Calculated properties

According to optB88-vdW//rev-vdW-DF2, the reaction Si2Cl6* → 2 SiCl3* on Ni-terminated δ-Ni2Si(100) (axes b < a < c) precovered with 1.9 PF3 per nm² (1.05 nm² of surface per periodic cell) (remark: the same calculation in rev-vdW-DF2 missed its lab check on clean surfaces' barriers; close to its periodic image, so may depend on the cell's size; only an estimate, as no saddle converged) has an activation energy (Ea) relative to the adsorbed reactant state of 0.69 eV and an activation energy of the reverse reaction from the separately adsorbed products of 2.73 eV. At the DFT (r2SCAN) level, an O atom (bonded to 3 Ga; 3.61 Å from the defect) at an O vacancy with one H 2.0 Å away (charge -1; as H on metal; the missing O was bonded to 3 Ga; the metals nearest to the vacant site are Ga at 1.2 Å, Ga at 1.5 Å, Ga at 2.9 Å, Ga at 3.3 Å and Ga at 3.5 Å) in amorphous gallium zinc oxide with an atomic Ga:Zn ratio of 5:1 (remark: such values missed their lab check; a learned potential made the glass; metals trap two of the electrons; includes a lasting rearrangement of the glass) shows a ¹⁷O NMR quadrupolar coupling parameter C_Q of 5.12 MHz and an electric field gradient asymmetry parameter of 0.78. At the optB86b-vdW on r²SCAN geometries level, Hf diffusion by exchange with a vacancy in Ta2AlC [P6_3/mmc, hexagonal] (from substitutional Hf on the Al sublattice plus an Al vacancy, the most stable pair having Hf on an Ta site) (remark: the same calculation in r2SCAN missed its lab check) shows an activation energy for diffusion with a frozen-in vacancy concentration of 1.12 eV. According to HSE06 on r²SCAN geometries, an O atom (neighbours Ga at 1.88 Å (which has 4 O), In at 2.11 Å (3 O), In at 2.23 Å (6 O), In at 2.47 Å (6 O); 3.99 Å from the defect) at an O vacancy holding one H (charge 0; as H on metal; the missing O was bonded to 2 In and 2 Ga; nearest metals Ga at 1.9 Å, Ga at 2.1 Å, In at 2.2 Å, In at 2.6 Å and Ga at 3.4 Å) in amorphous indium gallium oxide with an atomic In:Ga ratio of 2:1 (remark: not checked against measurements; a learned potential made the glass; the structure isn't a minimum in HSE06; it may ionize in a larger cell; this form is never the stable one in HSE06) has an isotropic ¹⁷O hyperfine constant a_iso of -49.3 MHz, a ¹⁷O hyperfine principal value (smallest in magnitude) of -39.9 MHz, a ¹⁷O hyperfine coupling Ayy (intermediate-magnitude principal value) of -40.1 MHz and a ¹⁷O hyperfine tensor eigenvalue of greatest magnitude of -67.9 MHz. At the r²SCAN on HSE06 geometries level, a substitutional Os impurity at the Ti site in tetragonal strontium titanate [I4/mcm, tetragonal] (charge +2, spin 1, about C1 symmetry, nucleus: O with 1 Os at 1.88 Å, 1 Ti at 2.12 Å and 2 Sr at 2.71 to 2.79 Å, 1.88 Å from the atom with the most spin, mean of 2 alike) (remark: some of the distortion may be the host's own; the sign means little, as η is near 1) shows a ¹⁷O quadrupolar coupling constant CQ of -2.72 MHz. According to HSE06-D3(BJ)//r²SCAN+rVV10, the etch step F2(g) → F (on 1 O) + F (on 2 Zn) (F2 breaking its F-F bond) on adsorbate-free amorphous InGaZnO4 (computational cell spanning 1.16 nm² in the surface plane) (remark: not checked against measurements; a lower product lies off this path; one patch of a glass that a learned potential made) has a reaction energy ΔEr (product relative to isolated reactants) of -2.55 eV. According to r²SCAN on HSE06 geometries, a substitutional Al impurity at the Si site in zircon (ZrSiO4) (charge 0, spin 1/2, about Cs symmetry, nucleus: O with 1 Si at 1.63 Å and 2 Zr at 2.13 to 2.31 Å, 2.8 Å from the atom with the most spin, mean of 2 alike) (remark: a lower, rearranged state exists; in a test radical the isotropic part was over 25% off the all-electron value) has an isotropic part of the ¹⁷O hyperfine tensor of -5.84 MHz and an axial component of the ¹⁷O hyperfine tensor, (A∥ − A_iso)/2 of -6.70 MHz. According to DFT (r2SCAN), an interstitial W atom in amorphous hydrogenated silicon nitride, a-SiN:H, containing 20 at.% H (net charge +1, Fermi energy at midgap, cell average over ground-state sites) (remark: not checked against measurements; the glass is a bond-switching model) has a solution energy with bulk tungsten as the reference state of 2.94 eV and an E_sol vs. isolated W atom of -4.98 eV.